When monoclinic Ca2(C2O4)(O2) (space group C2/m, monoclinic) is calculated with DFT (r2SCAN), the net magnetic moment μ is 0.0 μ_B/atom.
We ran DFT (r2SCAN) on Mn3FeIr2 (space group Amm2) and found that its shear modulus G is 101 GPa and its elastic modulus is 252 GPa.
We ran r²SCAN+rVV10 on tetragonal Sn2(PO4)F (space group P4/nmm, tetragonal) and found that its average volume per atom is 16 Å³ per atom.
When BaYGe2 (space group Pmmn) is calculated with DFT (r2SCAN), the average volume per atom is 32 Å³ per atom.
When Bi2B9S9 (space group P-3m1) (no spin) is calculated with r²SCAN+rVV10, the calculated minimum vertical gap between the valence and conduction bands is 0.37 eV.
We ran DFT (r2SCAN) on monoclinic Zr3NbMo4N8(103) surface (space group Pm, monoclinic) and found that its surface energy per unit area is 2.0 J/m^2.
We ran r²SCAN+rVV10 on monoclinic Ag4NiTe4 (space group P21/c, monoclinic) and found that its average volume per atom is 23 Å³ per atom.
When Sn3GeTe4 (space group Cm) is calculated with r²SCAN+rVV10, the formation energy is -0.2 eV atom⁻¹.
When monoclinic SiB5C(10-1) surface (space group Cm, monoclinic) is calculated with DFT (r2SCAN) (remark: may be polar), the surface energy per unit area is 2.9 J/m^2.
We ran r²SCAN+rVV10 on monoclinic Sc2Ge2TeF13 (space group P21/c, monoclinic) and found that its formation energy is -3.2 eV atom⁻¹.
When hexagonal CaScCF (space group P63mc, hexagonal) is calculated with DFT (r2SCAN), the average volume per atom is 16 Å³ per atom.
We ran r²SCAN+rVV10 on CuSn3As5 (space group P-1) (no spin) and found that its average volume per atom is 27 Å³ per atom.
When tetragonal Cr2CoGa (space group P4/mmm, tetragonal) is calculated with DFT (r2SCAN) (remark: the magnetic order is undecided), the highest magnetic moment on any atom is 2.78 μ_B, the magnetization is 0.02 T and the magnitude of the spin polarisation of the Fermi-level density of states is 4 %. Experimentally, Cr2CoGa (phase not stated) has a saturation magnetisation of 0.0528 T (possibly incomplete atomic order).
We ran r²SCAN+U+rVV10 on triclinic MnRuO3(SO4) (space group P-1, triclinic) and found that its formation energy is -1.4 eV atom⁻¹.
We ran DFT (r2SCAN) on orthorhombic InRuO4 (space group Cmmm, orthorhombic) and found that its highest magnetic moment on any atom is 1.53 μ_B, its magnetization is 0.00 T and its min(E_non-FM) − EFM is -37 meV per magnetic atom.
We ran DFT (r2SCAN) on trigonal Au2Ga2SiO4 (space group P-3m1, trigonal) and found that its net magnetic moment μ is 0.0 μ_B/atom.
When triclinic FeIn2Se3S (space group P1, triclinic) is calculated with r²SCAN+rVV10, the calculated energy gap is 0.0 eV.
We ran r²SCAN+U+rVV10 on SnVO2 (space group P-1) and found that its ρ is 5.43 g/cm^3, its energy relative to the most stable decomposition products is 67 meV atom⁻¹ and its electronic DOS g(EF) is 0.04 per eV per atom.
We ran AFQMC on cohesion (with the RPA's size correction) on alpha-B2O3 (space group P3121) and found that its E_coh (AFQMC) is 6.63 eV atom⁻¹ and its correlation fraction of the cohesive energy (E_coh^corr/E_coh) is 26 %. As measured, it has a cohesive energy of 6.4718 eV per atom (hexagonal, 0 K).
We ran r²SCAN+rVV10 on monoclinic Sc3AsSe6 (space group C2, monoclinic) and found that its ρ is 4.64 g/cm^3, its energy relative to the most stable decomposition products is 6 meV atom⁻¹ and its atomization energy per atom is 4.70 eV atom⁻¹.
When triclinic Ga3TiO6 (space group P-1, triclinic) is calculated with r²SCAN+U+rVV10, the highest magnetic moment on any atom is 0.69 μ_B, the magnetization is 0.00 T and the min(E_non-FM) − EFM is -4 meV per magnetic atom.
When tetragonal Mg2Mn2GeSi (space group P4mm, tetragonal) is calculated with DFT (r2SCAN), the ρ is 4.19 g/cm^3, the energy relative to the most stable decomposition products is 74 meV atom⁻¹, the atomization energy per atom is 3.35 eV atom⁻¹ and the electronic DOS g(EF) is 0.33 per eV per atom.
When monoclinic CaMnNbN3 (space group Cc, monoclinic) is calculated with DFT (r2SCAN), the formation energy is -1.1 eV atom⁻¹.
When Fe5Te2I8 (space group Cm) is calculated with r²SCAN+U+rVV10, the net magnetic moment μ is 0.0 μ_B/atom.